{"formula": "Nb4In2CN", "sg": "P-3m1", "xc": "r²SCAN", "plasma frequency [eV]": 4.30, "rms Fermi velocity [×10⁵ m/s]": 4.62, "resistivity times mean free path [×10⁻¹⁶ Ω m²]": 13.1, "lowest plasma frequency [eV]": 2.46, "highest plasma frequency [eV]": 4.97, "resistivity times mean free path along best axis [×10⁻¹⁶ Ω m²]": 10.2}
{"formula": "SrMgZn3", "sg": "P42/mmc", "xc": "r²SCAN", "plasma frequency [eV]": 6.28, "rms Fermi velocity [×10⁵ m/s]": 7.91, "resistivity times mean free path [×10⁻¹⁶ Ω m²]": 10.4, "lowest plasma frequency [eV]": 5.16, "highest plasma frequency [eV]": 6.76, "resistivity times mean free path along best axis [×10⁻¹⁶ Ω m²]": 8.89}